Computed values

Within r2SCAN+rVV10, a film of magnesium germanium arsenide (100) on hexagonal molybdenum ditelluride (0001) is found to have a work of separation of 0.29 J/m², a shortest distance across of 3.13 Å and an interface dipole of 0.19 eV.

Bi(0001) on Mo-ended MoB2(0001) (rhombohedral MoB2 structure) was studied in r2SCAN+rVV10, where its work of separation equals 1.93 J/m², its work of adhesion (at most twice the metal's surface energy) equals 0.62 J/m², its contact angle equals 0 degrees and its spacing equals 2.34 Å.